First-principles data

Calculations on SrCa2F6 (I4/mmm) (-2% biaxial strain in the (001) plane) with PBE yield a unit cell dimension a of 3.894 Å, a lattice constant c of 17.15 Å, a density of 3.599 g/cm3, an average nearest-neighbor distance of 2.396 Å, a smallest first-neighbour distance of fluorine of 2.384 Å and a largest F–ligand distance in the first coordination shell of 3.057 Å. With MACE-MPA-0 (machine-learned potential), we obtain for orthorhombic Sr$_{2}$ZrSnO$_{6}$ (No. 38) a mean atomic volume of 14.3 A^3/atom. With rev-vdW-DF2, we obtain for rhombohedral Sc$_{3}$GaAl$_{4}$N$_{8}$ (No. 166) (remark: doubtful: it includes the strain energy of another functional's geometry) an E$_{form}$ of -1.50 eV per atom. With HSE06, we obtain for an ultrathin sheet of HfSnS$_{4}$ a VBM depth below vacuum of 7.26 eV.